Calculated properties

According to PET-MAD-S 1.6 (machine-learned potential), the (1 1 0) surface of ZrTiPdIn [No. 99] (slab thickness = 10.6 Å) has a surface energy σ of 1.44 J m⁻².
According to HSE, the (1 1 0) surface of La2H5 [No. 141] (slab thickness = 3.9 Å) (remark: doubtful: it includes the strain energy of another functional's geometry) has a surface energy σ of 0.78 J m⁻².